First-principles data

formula; symmetry; case; theory; N(E) within ~0.4 eV of E_F [states/eV per atom]
Al3Ir2NiTi3; P-62m, hexagonal; Ga on the Al site (Ga_{Al}), 1 of 9 replaced; DFT (r2SCAN); 0.373